{"formula": "amorphous Al2O3 with 7.2 F/nm²", "case": "ligand transfer F* + SnCl4 → Cl* + SnFCl3, which hands Cl to a top Al atom (originally bonded to 2 O and 2 F), in-plane supercell area: 1.11 nm2", "xc": "transition-state theory on HSE06-D3(BJ)//r2SCAN+rVV10", "remark": "r2SCAN+rVV10 missed its lab check on barriers; a higher saddle may lie on the way; a lower path may exist; one patch of a glass that a learned potential made; the products lie above the transition state; the surface is metastable, as it has a lower form", "log10 of the rate of crossing the barrier in s⁻¹ (from the gas at 1 Torr, per free site, 150 °C)": -1.4, "log10 of the rate of crossing the barrier in s⁻¹ (from the gas at 1 Torr, per free site, 250 °C)": -1.2, "log10 of the rate of crossing the barrier in s⁻¹ (from the gas at 1 Torr, per free site, 350 °C)": -1.0, "log10 of the rate constant of crossing the barrier in s⁻¹ (from the adsorbed state, 150 °C)": 2.3, "log10 of the rate constant of crossing the barrier in s⁻¹ (from the adsorbed state, 250 °C)": 4.1, "log10 of the rate constant of crossing the barrier in s⁻¹ (from the adsorbed state, 350 °C)": 5.3}
{"formula": "Si(111):H with one H per top Si", "case": "etch step (*Si)3SiH + HF(g) → (*Si)3SiF + H2(g) (HF replacing H), in-plane supercell area: 1.15 nm2", "xc": "transition-state theory on ωB97M-V//r2SCAN+rVV10", "remark": "r2SCAN+rVV10 missed its lab check on barriers", "log10 of the rate of crossing the barrier in s⁻¹ (from the gas at 1 Torr, per free site, 25 °C)": -19.1, "log10 of the rate of crossing the barrier in s⁻¹ (from the gas at 1 Torr, per free site, 250 °C)": -9.4, "log10 of the rate of crossing the barrier in s⁻¹ (from the gas at 1 Torr, per free site, 600 °C)": -4.2}